Computed values

When a B–Mg defect pair (B_Si–Mg_Si) in 4H-silicon carbide (kk configuration on Si sites, total magnetic moment 3 μ_B for q = 0 and 2 μ_B for q = -1, metastable configuration for q = -1) is calculated with HSE06 (remark: the spin is unsure; the carrier changes its orbital on the way; such barriers missed their lab check, and real ones can be far lower), the classical hole-capture energy barrier from the crossing of the configuration-coordinate curves, initial charge -1 is 0.18 eV and the Marcus barrier for hole capture in charge state -1 is 0.13 eV.